| formula | case | theory | remark | result |
|---|---|---|---|---|
| the reaction SiHBr2* → SiHBr* + Br* on Si/Ti-terminated C54-TiSi2(131) (axes a < b < c) | - | RPBE//rev-vdW-DF2 | not checked against measurements | ΔE_rxn (species adsorbed separately) -0.91 eV |
| H-transfer step from adsorbed CH2CH(CH)O to the Mo(111) surface, CH2CH(CH)O* → CH2CH(C)O* + H* | - | optB88-vdW//rev-vdW-DF2 | not checked against measurements | ΔE_rxn (species adsorbed separately) -0.65 eV |
| amorphous Si3N4 with 4.3 NH2 and 4.3 NH per nm² | reaction N-H* + HfCl4 → N-HfCl3* + HCl at a full inhibitor layer of butyltrihydroxysilane (bound by Si(nBu)(OH)3 + NH2* → SiC4H11O3* + NH3; 3.4 per nm²), 1.16 nm² cell | rev-vdW-DF2//r2SCAN+rVV10 | not checked against measurements; its edge-sharing tetrahedra may be unusually reactive; one patch of a glass that a learned potential made; the separated products may be too high; the slab has a lower form | reaction energy to the fully separated products, referenced to the separated reactants 1.21 eV |
| bare cubic TaN(100), distorted | reaction H2 → H* + H* (on the surface's metal atoms), 1.54 nm² cell | optB88-vdW//r2SCAN+rVV10 | not checked against measurements; a structure isn't fully relaxed; its electronic state is in doubt; the ideal slab's distortion is peculiar to this cell | adsorbed-product state energy with respect to the isolated reactants -0.94 eV |
| the reaction AlHF* → AlH* + F* on Rh(111) | - | r2SCAN+rVV10//rev-vdW-DF2 | this method puts whole depositions too far uphill; a bond is so stretched that an adsorbate may be little more than its pieces; the slab's lower magnetic state isn't used | ΔE_rxn (species adsorbed separately) 2.27 eV |
| bare Ru(0001) | reaction [C6H17N2Si]* + RuCp2 → C5H5* + [C6H17N2Si]Ru(C5H5)* (RuCp2 = bis(cyclopentadienyl)ruthenium) at a full inhibitor layer of bis(dimethylamino)dimethylsilane (bound by SiMe2(NMe2)2 → SiC6H17N2* + ½ H2; 1.9 per nm²), 1.57 nm² cell | r2SCAN+rVV10 | not checked against measurements | adsorbed-product state energy with respect to the isolated reactants 0.72 eV |
| the reaction Mo((CH3)3CN)2(N(CH3)2)(NH2)* → Mo((CH3)3CN)2(HN(CH3)2)(NH)* on Mo/N-terminated β-Mo2N(001) | - | rev-vdW-DF2 | this method puts whole depositions too far uphill | ΔE_rxn (species adsorbed separately) 1.57 eV |
| reaction AlH(EtCp)* → Al(EtCp)* + H* on Al-terminated RuAl(100) | - | optB88-vdW//rev-vdW-DF2 | this method puts whole depositions too far uphill | ΔE_rxn (species adsorbed separately) 0.58 eV |
| conversion of the SiClOC(CH3)(CHC(CH3)(O)) adsorbate to acetylacetonate and SiCl adspecies at the Si-terminated (011) surface of the MnP-type phase of RhSi (unit cell with b < a < c) | acac: acetylacetonate | rev-vdW-DF2 | not checked against measurements | ΔE_rxn (species adsorbed separately) 0.93 eV |
| the reaction RuH(PF3)* → Ru(PF3)* + H* on Ru/Si-terminated CsCl-type RuSi(110) | - | optB88-vdW//rev-vdW-DF2 | this method puts whole depositions too far uphill | ΔE_rxn (species adsorbed separately) 0.49 eV |
| reaction Nb(CH2)* → Nb* + CH2* on Si-terminated NbSi2(10-12) | - | rev-vdW-DF2 | this method puts whole depositions too far uphill; the surface itself rearranges | ΔE_rxn (species adsorbed separately) -0.01 eV |
| Si(001)-(2×1), bare except at the reaction site | reaction PH* → P* + H* (decomposition of an adsorbed fragment; the group's H moves to a surface Si atom that is bonded to its site) bridging neighbouring atoms of two dimers in one row (Si and Si), cell cross-section 2.36 nm² parallel to the surface | r2SCAN+rVV10 | not checked against measurements; a state with two lone dangling bonds may have a lower, spin-polarized form; other bonds change too; the path was followed in a higher electronic state; the surface rearranged as it relaxed | net energy change on reaction, ΔE -1.09 eV |
| clean Ge(001)-2×1 | reaction SiH3CH3(g) → SiH2CH3* + H* (dissociative adsorption; SiH2CH3 goes to the Ge atom and H to the B atom) at the two atoms of one dimer (bare Ge and bare B), 2.56 nm² cell | r2SCAN+rVV10 | not checked against measurements | ΔE_rxn from the separated reactants to the product -1.76 eV |
| a-Ta2O5 (4.7 OH/nm²) | reaction [C2H3O2]* + MoO2Cl2 → Cl* + [C2H3O2]MoO2Cl* at a full inhibitor layer of acetic acid (bound by AcOH + OH* → C2H3O2* + H2O; 3.9 per nm²), less one molecule per cell,, cell footprint 1.27 nm² | ωB97M-V//r2SCAN+rVV10 | not checked against measurements; in the adsorbed product the ligand only bridges to the surface; one patch of a glass that a learned potential made; the slab has a lower form | adsorbed-product state energy with respect to the isolated reactants -1.31 eV |
| a-InGaZnO4 surface, no adsorbates | etch step (*Cl)2(*OH)3InCl → the surface without it + InCl3(g) (InCl3 leaving; once the site has reacted with 3 HCl), simulation cell with a 1.16 nm² cross-section parallel to the surface | ωB97M-V//r2SCAN+rVV10 | not checked against measurements; one patch of a glass that a learned potential made | net reaction energy after product desorption 2.36 eV |
| clean W(110) | reaction Et2S2 → C2H5S* + C2H5S* (Et2S2 = diethyl disulfide), cell footprint 1.13 nm² | r2SCAN+rVV10 | not checked against measurements | reaction energy from the separated reactants to the adsorbed products, with the surface annealed -5.51 eV |